Simulation summary

Within r2SCAN meta-GGA, the (101) surface plane of Ge1 Ti2 (space group #129) (9.7 Å film) is found to have an average DOS within approximately ±0.2 eV of the Fermi level of 1.161 states/eV per atom.
Within DFT (PBEsol), the (11-20) surface plane of Hf2 N4 Ti1 Zr1 (space group #156) (7.7 Å film) is found to have an average DOS within approximately ±0.2 eV of the Fermi level of 0.573 states/eV per atom.
Within mBEEF, the (10-11) surface plane of Au2 C1 Ti2 (space group #166) (10.5 Å film) is found to have an average DOS within approximately ±0.2 eV of the Fermi level of 0.524 states/eV per atom.
Within DFT (PBEsol), a (100)-oriented film of Mg1 P1 Sn1 (about 9 Å thick (on the ordered crystal's own axes), with Cd for the outermost Mg) (remark: doubtful) is found to have an average DOS within approximately ±0.2 eV of the Fermi level of 0.292 states/eV per atom.
The (010) surface plane of Bi2 In1 Sb1 Te6 (space group #44) (12.7 Å film) was studied in DFT (PBEsol), where its average DOS within approximately ±0.2 eV of the Fermi level equals 0.515 states/eV per atom.
The (100) surface of PdAgF4 (space group C2/m) (10.7 Å film) was studied in SOGGA, where its average DOS within approximately ±0.2 eV of the Fermi level equals 0.355 states/eV per atom.
The (110) surface of V5RhPt4 (space group P4/mmm) (7.6 Å film) was studied in DFT (PBEsol), where its average DOS within approximately ±0.2 eV of the Fermi level equals 1.367 states/eV per atom.
The (001) surface of VCr2Pt8 (space group Immm) (11.5 Å film) was studied in vdW-DF2, where its average DOS within approximately ±0.2 eV of the Fermi level equals 0.941 states/eV per atom, its spin polarisation of the electronic states near the Fermi level equals 25.27 % and its largest local spin magnetic moment μ_spin equals 2.926 μ_B.
Within DFT-LDA, the (110) surface of TiRuFeAl (space group F-43m) (4.2 Å film) is found to have an average DOS within approximately ±0.2 eV of the Fermi level of 1.024 states/eV per atom, a spin polarisation of the electronic states near the Fermi level of -54.95 % and a largest local spin magnetic moment μ_spin of 1.693 μ_B.
The (100) surface plane of P3 Pd4 Sr2 (space group #119) (8.4 Å film) was studied in HLE17, where its average DOS within approximately ±0.2 eV of the Fermi level equals 0.415 states/eV per atom.
Within r2SCAN+SOC, the (110) surface of Au3InSb2 (space group I4/mmm) (11.2 Å film) is found to have an average DOS within approximately ±0.2 eV of the Fermi level of 0.438 states/eV per atom.
Within r2SCAN+D3(BJ)-ATM, the (110) surface plane of Mg1 Pd2 Zr1 (space group #225) (4.6 Å film) is found to have an average DOS within approximately ±0.2 eV of the Fermi level of 0.804 states/eV per atom.
Within HSE06 hybrid DFT, the (110) surface plane of Pd1 Ta2 (space group #69) (13.8 Å film) is found to have an average DOS within approximately ±0.2 eV of the Fermi level of 0.603 states/eV per atom.
Within HSE12, V (space group Im-3m) is found to have an average DOS within approximately ±0.2 eV of the Fermi level of 1.191 states/eV per atom and a Fermi velocity averaged over the Fermi surface of 5.712 10⁵ m/s.
Within DFT (PBEsol), the (0001) surface plane of CrSi2-type niobium digermanide (6.8 Å film) is found to have an average DOS within approximately ±0.2 eV of the Fermi level of 1.040 states/eV per atom.
Within r2SCAN+D3(BJ), an isolated sheet of Hf2 Se4 Te2 Ti1 (space group #8) (1 layer) is found to have an average DOS within approximately ±0.2 eV of the Fermi level of 0.217 states/eV per atom.
Within r2SCAN+rVV10, the (110) surface of V4W3Mn (space group P4/mmm) (8.5 Å film) is found to have an average DOS within approximately ±0.2 eV of the Fermi level of 0.785 states/eV per atom.
Within DFT (PBEsol), the (10-10) surface plane of Al1 Ni1 Zr1 (space group #189) (17.8 Å film) is found to have an average DOS within approximately ±0.2 eV of the Fermi level of 0.642 states/eV per atom.
Co1 Ga1 Ge1 Ru1 (space group #216) was studied in DFT (PBEsol), where its average DOS within approximately ±0.2 eV of the Fermi level equals 0.460 states/eV per atom, its Fermi velocity averaged over the Fermi surface equals 2.696 10⁵ m/s, its shear modulus (VRH average) equals 53.90 GPa, its Hill Young's modulus E_H equals 149.1 GPa, its elastic stiffness c11 equals 306.5 GPa and its elastic stiffness c12 equals 164.3 GPa.
Within r2SCAN+SOC, the (110) surface plane of Ca1 Pt2 Y1 (space group #225) (4.9 Å film) (remark: doubtful) is found to have an average DOS within approximately ±0.2 eV of the Fermi level of 0.639 states/eV per atom.
Within r2SCAN meta-GGA, the (11-20) surface of Pt2Zn4AlSi (space group P-6m2) (8.4 Å film) is found to have an average DOS within approximately ±0.2 eV of the Fermi level of 0.213 states/eV per atom.
The (10-10) surface plane of Co2 Ir1 Ti3 (space group #164) (3.7 Å film) was studied in BEEF-vdW, where its average DOS within approximately ±0.2 eV of the Fermi level equals 0.892 states/eV per atom and its largest local spin magnetic moment μ_spin equals 0.001 μ_B.
Cr1 V8 (space group #139) was studied in r2SCAN meta-GGA, where its average DOS within approximately ±0.2 eV of the Fermi level equals 1.507 states/eV per atom.
Within optPBE-vdW, the (110) surface plane of Ir2 Ti3 W1 (space group #123) (8.8 Å film) is found to have an average DOS within approximately ±0.2 eV of the Fermi level of 0.910 states/eV per atom.